Calculated properties

NbSe2 (P63/mmc) / HSE06+D3(BJ) / electronic density of states near the Fermi level (within about 0.4 eV) 0.478 states/eV per atom
L12 PdCu3 (Pm-3m), Li substituting for Cu, 4.17% Li / DFT (PBEsol) / electronic density of states near the Fermi level (within about 0.4 eV) 0.389 states/eV per atom
A15 Nb3Si (Pm-3n) / vdW-DF3-opt1 / electronic density of states near the Fermi level (within about 0.4 eV) 1.097 states/eV per atom
CaAl4 (Fmmm) / hybrid DFT (HSE06) / electronic density of states near the Fermi level (within about 0.4 eV) 0.283 states/eV per atom